Simulation summary

Al2PAs (space group R-3m), +0.8% biaxial strain in the (0001) plane by r2SCAN => density of electronic states g(E) within roughly 0.2 eV on either side of the Fermi level 0.293 states/eV per atom, E_strain 1.244 meV per atom, mean biaxial stress (tension positive) 1.419 GPa
Cs2TaBiO6 (space group Fm-3m, no. 225) by r2SCAN => density of electronic states g(E) within roughly 0.2 eV on either side of the Fermi level 0.382 states/eV per atom
FeCu2Ga4 (space group I4/mmm, no. 139) by optB86b-vdW => density of electronic states g(E) within roughly 0.2 eV on either side of the Fermi level 0.463 states/eV per atom
La2PTe (space group R-3m, no. 166) by r2SCAN+SOC => density of electronic states g(E) within roughly 0.2 eV on either side of the Fermi level 0.436 states/eV per atom, ⟨v_F⟩ 5.195 10⁵ m/s
YCo2P2 (space group I4/mmm) by PBEsol => density of electronic states g(E) within roughly 0.2 eV on either side of the Fermi level 0.477 states/eV per atom, spin polarisation near the Fermi level 1.00 %, G_VRH 112.6 GPa, modulus of elasticity (Hill average) 275.4 GPa, elastic constant C11 319.8 GPa, elastic constant C12 76.64 GPa
epsilon-TaN (space group P-62m, no. 189), +1.6% biaxial strain in the (0001) plane by PBEsol => density of electronic states g(E) within roughly 0.2 eV on either side of the Fermi level 0.100 states/eV per atom, E_strain 12.37 meV per atom, mean biaxial stress (tension positive) 10.76 GPa
Au3InSnBi (space group R3), +3.6% shear strain between [11-20] and [1-100] by r2SCAN => density of electronic states g(E) within roughly 0.2 eV on either side of the Fermi level 0.395 states/eV per atom, E_strain 0.647 meV per atom, shearing stress 0.256 GPa
V5Pt (space group Cmmm) by LDA => density of electronic states g(E) within roughly 0.2 eV on either side of the Fermi level 0.880 states/eV per atom
B3AlAsSb3 (space group P3m1) by r2SCAN+SOC => density of electronic states g(E) within roughly 0.2 eV on either side of the Fermi level 0.143 states/eV per atom
Ga3Al2N3Sb2 (space group R3m) by r2SCAN (remark: doubtful) => density of electronic states g(E) within roughly 0.2 eV on either side of the Fermi level 0.202 states/eV per atom
TaMo4 (space group I4/mmm, no. 139) by PBEsol => density of electronic states g(E) within roughly 0.2 eV on either side of the Fermi level 0.434 states/eV per atom, direction-averaged Drude plasma frequency 6.730 eV, in-plane Drude plasma frequency 6.820 eV, Drude plasma energy ħω_p along the c axis 6.548 eV, ρ × λ (directional average) 9.293 10⁻¹⁶ Ω m², ρλ figure of merit for basal-plane transport 9.246 10⁻¹⁶ Ω m²
Pt2Cd3 (space group P-3m1, no. 164) by r2SCAN => density of electronic states g(E) within roughly 0.2 eV on either side of the Fermi level 0.355 states/eV per atom